crystal & space group & case & method & remark & surface energy γ [J/m²] \\
\hline
Sn5InNiY2 & Amm2, No. 38 & (113) face, spin polarisation off & r2SCAN meta-GGA & - & 0.82 \\
In2Pd & Fm-3m, No. 225 & (331) face & r²SCAN+rVV10 & - & 1.13 \\
Sc2Si2O7 & P21/m, No. 11 & (010) face & r²SCAN+rVV10 & - & 1.51 \\
NaBC & P63/mmc, No. 194 & (0001) face & r²SCAN+rVV10 & - & 1.00 \\
Al2CoMg & Cmcm, No. 63 & (130) face, spin polarisation off & r2SCAN meta-GGA & - & 1.28 \\
GaIrFe2 & F-43m, No. 216 & (110) face & r²SCAN+rVV10 & - & 2.27 \\
LaPt2Si2 & P4/nmm & (111) surface & r²SCAN+rVV10 & - & 1.60 \\
Ni5O8 & R-3m, No. 166 & (01-12) face & r2SCAN meta-GGA & may be polar & 1.20 \\
AlCo2Sc2 & Immm, No. 71 & (011) face & r2SCAN meta-GGA & - & 1.83 \\
Ir2Hg2O7 & Fd-3m, No. 227 & (110) face & r²SCAN+rVV10 & - & 1.62 \\
NbZrO4F & Cc, No. 9 & (111) face & r2SCAN meta-GGA & - & 0.84 \\
Ga3TcN20O56 & I-4, No. 82 & (110) face & r²SCAN+rVV10 & - & 0.20 \\
Pd13Ge2 & P-1 & (131) surface & RPBE & - & 1.08 \\
IrCuO4 & Cmmm, No. 65 & (010) face & r2SCAN meta-GGA & - & 0.62 \\
InCd2Cu2 & P-3m1, No. 164 & (01-12) face & r2SCAN meta-GGA & - & 0.95 \\
Al2Ca2BaSi2 & Immm, No. 71 & (013) face & r2SCAN meta-GGA & - & 0.80 \\
CoCaOTe & P63mc, No. 186 & (10-10) face & r²SCAN+rVV10 & - & 0.51 \\
CuAl2-type Cr2B & - & (110) face, spin polarisation off & r2SCAN meta-GGA & - & 4.12 \\
La32PN31 & Pm-3m, No. 221 & (210) face & r2SCAN meta-GGA & - & 0.81 \\
Ir2BaO6 & R3, No. 146 & (11-20) face & r2SCAN meta-GGA & - & 0.86 \\
Mg2Sc2Y & I4/mmm, No. 139 & (001) face & r2SCAN meta-GGA & - & 1.02 \\
Y6Cu2Ag & Immm & (110) surface & r²SCAN+rVV10 & - & 1.19 \\
RuTa11Si24 & C2, No. 5 & (20-1) face & DFT (PBEsol) & - & 2.31 \\
RuZr6O & P-1, No. 2 & (101) face & r2SCAN meta-GGA & - & 1.95 \\